| Crystal | Symmetry | Functional | Result |
|---|---|---|---|
| PdAu2Te6 | P-31m | r2SCAN+rVV10 | mass density 9.22 g/cm^3; E_hull (compound itself excluded from the hull) 7 meV per atom; atomisation energy per atom 3.17 eV/atom; electronic density of states at the Fermi level N(E_F) 0.51 per eV per atom |
| Sr6AuAl7O16 | I-42d | r²SCAN | mass density 4.09 g/cm^3; E_hull (compound itself excluded from the hull) 8 meV per atom; atomisation energy per atom 5.98 eV/atom |